According to HSE, Mg3Y3PdCuGa in P-6 has a formation energy of -0.53 eV/atom. According to GGA-PBEsol, Pt_V (site 3 of 4) in O10SrV4 in P-1 (site fraction 1/8) has a net spin moment of the cell of 3 μB and a largest spin moment on one atom of 0.466 μB. At the LDA level, the (100) surface of Sr2Ir2Sn in C2/c (9.9 Å film) shows a density of states within about 0.2 eV of the Fermi level of 0.836 states/eV per atom. According to MS-B86bl, the N3Sc2Zr (001) surface in Immm (4.8 Å slab) (remark: doubtful: it includes the strain energy of another functional's geometry) has a surface energy of 2.72 J/m2. According to GGA-PBEsol, MnCo4Al5 in P4/mmm has a density of states within about 0.2 eV of the Fermi level of 0.478 states/eV per atom, a spin polarisation near the Fermi level of -17.36 %, a shear modulus (Hill average) of 115.6 GPa, a Young's modulus (Hill average) of 286.1 GPa, an elastic constant C11 of 306.1 GPa and an elastic constant C12 of 121.9 GPa. According to LDA, neutral H_i in AcOPZn in R-3m (32-atom cell, μ_i = μ_i(pure element)) (remark: doubtful: it includes the strain energy of another functional's geometry) has a formation energy of 1.05 eV. According to rVV10, the (10-10) surface of MgSc2Hf in R-3m (5.5 Å film) has a work function of 3.67 eV. At the r²SCAN level, a neutral Ca vacancy (site 1 of 3) in Ca5CoO6 in C2/m (36-atom cell, from the pure elements) shows a formation energy of 5.56 eV. At the MVS level, a (010)-oriented surface of Hf2N (dihafnium nitride) in Pnnm (13.6 Å slab) shows a density of states within about 0.2 eV of the Fermi level of 0.502 states/eV per atom. At the HSE level, CaSe2O5 in C2/c shows a formation energy of -1.46 eV/atom. According to GGA-PBEsol, RbMgSbBr6 in P312 has a volume of 36.4 Å³/atom. At the GGA-PBEsol level, a slab model of the (010) surface of CdHgMgS3 (~8 Å slab cut parallel to {100} of the tetragonal parent structure, with Se occupying the outermost S sites) shows a mean distance to the nearest neighbour of 2.484 Å, a height between the outermost atoms of 6.946 Å and a distance from a replaced site to the nearest atom of the rest of the film of 2.495 Å. At the MACE-MPA-0 (machine-learned potential) level, Fe5Ga in Cmmm shows a bulk modulus of 174 GPa. At the HSE level, Ag substituting for Si in B20 NiSi in P213 (1 in 16) shows a density of states within about 0.4 eV of the Fermi level of 0.214 states/eV per atom. According to HSE, neutral Pd_La in Al4Ir3La2Pd in P-4m2 (40-atom supercell) has a density of states within about 0.4 eV of the Fermi level of 0.425 states/eV per atom. At the r²SCAN level, Sn_Pd in B2 AlPd in Pm-3m (Sn doping level: 12.5%) shows a density of states within about 0.4 eV of the Fermi level of 0.224 states/eV per atom. At the HSE12 level, Bi3Li4SbSr4 in I4mm shows a volume of 28.8 Å³/atom. According to rev-vdW-DF2, Au_Ag in AgCu6Pt in P4/mmm (site fraction 1/4) has a density of states within about 0.4 eV of the Fermi level of 0.290 states/eV per atom. At the HSE level, Li2ScInTe4 in Fdd2 shows an energy of mixing from LiScTe2 and LiInTe2 in the Pnnm structure of 13.54 meV/atom. At the SevenNet-0 (machine-learned potential) level, the Ni5Pd (10-10) surface in P-62m (15.1 Å slab) shows a surface energy of 2.04 J/m2. At the PET-OMat-S (machine-learned potential) level, CoMoNi2Si5 in I-4m2 shows a shear modulus (Hill average) of 57.53 GPa, a Young's modulus (Hill average) of 154.7 GPa, an elastic constant C11 of 239.8 GPa, an elastic constant C12 of 115.1 GPa, an elastic constant C13 of 139.8 GPa and an elastic constant C33 of 225.3 GPa. According to GGA-PBEsol, Al8In in I4/mmm has a lattice constant a of 8.804 Å, a lattice constant c of 4.007 Å, a density of 3.536 g/cm³, a mean distance to the nearest neighbour of 2.816 Å and a shortest distance between two atoms of 2.768 Å. According to optPBE-vdW, a neutral Pd vacancy (site 3 of 4) in CaZr2Pd9 in P4/mmm (24-atom cell) has a density of states within about 0.4 eV of the Fermi level of 0.341 states/eV per atom. According to r²SCAN, Al5CoNb in P4/mmm has a density of states within about 0.4 eV of the Fermi level of 0.444 states/eV per atom. According to optB88-vdW, Pb substituting for Al (3-fold site) in Sr5Al5Sn in P-6m2 (1 in 20) (remark: doubtful: it includes the strain energy of another functional's geometry) has a substitution energy of -0.07 eV. At the optB88-vdW level, the BNi2Pd (001) surface in Cmcm (13.3 Å slab) shows a density of states within about 0.2 eV of the Fermi level of 0.622 states/eV per atom. According to r²SCAN, Mo_Zr (next to 4 Sc and 8 Zr) in Sc4Zr5 in I4/mmm (site fraction 1/15) has a lattice constant a of 9.728 Å, a lattice constant c of 4.451 Å, a mean distance from the doped site to its 12 nearest neighbours of 3.099 Å and a change in volume per atom of -1.772 %. According to AM05, H_O (5-fold site) in Ba3V2O8 (barium orthovanadate) in R-3m (site fraction 1/16) (remark: doubtful: it includes the strain energy of another functional's geometry) has a substitution energy of 5.09 eV. According to BEEF-vdW, a slab model of the (100) surface of CdCoOS (approximately 11 Å thick, indexed in the ordered unit cell, with Zn on the outermost Cd sites) (remark: doubtful: the cells may differ in a second way, such as a distortion that only some of them made, so their differences needn't come from the stated change) has a net magnetic moment of 0.49 μB/atom. At the PET-OMat-S (machine-learned potential) level, Co4Ge4ScSn2 in I-42m shows a bulk modulus of 122 GPa. According to r²SCAN, In_Sb in Pd6SbY in P4/mmm (site fraction 1/4) has a density of states within about 0.4 eV of the Fermi level of 0.384 states/eV per atom. At the GGA-PBEsol level, the Ba2PdSe (11-20) surface in R-3m (6.8 Å slab) shows an electron affinity of 2.76 eV.